Calculated properties

GW (G0W0@r²SCAN) gives the Oᵢ⁰ defect in Cs₄FeO₃ (space group #2) (calculated in a cell of 32 atoms) a calculated gap between filled and empty levels of 1.586 eV.

DFT-LDA predicts that a vanadium-for-Sn substitution in 1T-tin diselenide (space group #164) (25% V substitution) has a calculated gap between filled and empty levels of 0.000 eV.